First-principles data

TiIrZn2 in F-43m
functional: PBEsol
E_f: -0.4 eV per atom